hybrid DFT (HSE06) gives an adatom of Zn on free-standing monolayer 2H-WS2 (remark: not checked against measurements) a binding energy of the free neutral atom to the sheet (positive if bound) of 0.03 eV.
hybrid DFT (HSE06) predicts that an adsorbed F atom on free-standing monolayer 2H-WSe₂ under 2% biaxial compressive strain (remark: not checked against measurements) has a binding energy of the free neutral atom to the sheet (positive if bound) of 1.16 eV.
r2SCAN+rVV10 predicts that an adatom of Cr on free-standing monolayer InSe (remark: not checked against measurements) has a binding energy of the free neutral atom to the sheet (positive if bound) of 1.40 eV.